First-principles data

compound	system	functional	remark	result
CH3OH* + F* -> CH3O* + HF* on Ru (0001)	-	rev-vdW-DF2	-	O–H distance in the transition state, breaking bond 2.09 Å; hydrogen-fluorine distance in the activated complex (bond being formed) 0.95 Å; abs(ν_imag) at the TS, rigid slab 233 cm^-1; net charge on the adsorbate at the saddle point (Bader partitioning) -0.55 e; ΔZPE‡ (forward) -0.07 eV
Mo(111) surface reaction step N(CH3)2(s) + CH3OH(s) → HN(CH3)2(s) + CH3O(s), with (s) denoting an adsorbed surface species	-	rev-vdW-DF2	-	O–H distance in the transition state, breaking bond 1.05 Å; nitrogen-hydrogen distance in the activated complex (bond being formed) 1.69 Å; abs(ν_imag) at the TS, rigid slab 56 cm^-1; net charge on the adsorbate at the saddle point (Bader partitioning) -0.57 e; ΔZPE‡ (forward) 0.00 eV
H2O* → OH* + H* on O-precovered, Si-terminated tetragonal MoSi2(112) (14.5 O/nm²)	slab cell with a surface area of 1.24 nm²	rev-vdW-DF2	the layer has a lower arrangement that the search missed; the barrier may be too high, as the path starts above the reactants' lowest state; the surface itself rearranges; the layer rearranges into a higher form than its reference, and a lower one may exist; may include a further rebuilding of the surface	O–H distance in the transition state, breaking bond 1.18 Å; abs(ν_imag) at the TS, rigid slab 973 cm^-1; net charge on the adsorbate at the saddle point (Bader partitioning) -0.31 e; ΔZPE‡ (forward) -0.17 eV